Computed values

(11-20)-oriented Ag5Cu3 surface (#160), 5.6 Å slab | DFT-r2SCAN | specific surface energy 1.16 J/m²
La2Pd6Al (P-3m1), (10-10) surface, 5.0 Å film | SevenNet-l3i5 (machine-learned potential) | specific surface energy 0.89 J/m²
(001)-oriented Sc6MnGa5 surface (#71), 13.9 Å slab | DFT-HSE06 (remark: doubtful: it includes the strain energy of another functional's geometry) | specific surface energy 1.31 J/m²
(110)-oriented Ti5Ni3 surface (#123), 8.4 Å slab | DFT-HSE06 (remark: doubtful: it includes the strain energy of another functional's geometry) | specific surface energy 1.90 J/m²
(110)-oriented Co4NiAl5 surface (#123), 8.0 Å slab | MACE-MPA-0 (machine-learned potential) | specific surface energy 1.98 J/m²
NbWGe4 (C2/m), (110) surface, 12.4 Å film | DFT (LDA) (remark: doubtful: it includes the strain energy of another functional's geometry) | specific surface energy 1.97 J/m²
(110)-oriented TiNb4 surface (#12), 13.0 Å slab | DFT-PBEsol | specific surface energy 2.54 J/m²
(100)-oriented MnCoNi2 surface (#139), 5.2 Å slab | DFT (LDA) (remark: doubtful: it includes the strain energy of another functional's geometry) | specific surface energy 3.36 J/m²
(100)-oriented AuIn8 surface (#139), 19.6 Å slab | r²SCAN+SOC (remark: doubtful: it includes the strain energy of another functional's geometry) | specific surface energy 0.35 J/m²
CoPdNi4 (P3m1), (11-20) surface, 5.1 Å film | DFT-PBEsol | specific surface energy 2.40 J/m²
LaRu2GeN (Cmcm), (100) surface, 7.9 Å film | PET-MAD-S 1.6 (machine-learned potential) | specific surface energy 1.72 J/m²
(100)-oriented Hf3Si surface (#139), 4.1 Å slab | PET-OMAD-S (machine-learned potential) | specific surface energy 1.41 J/m²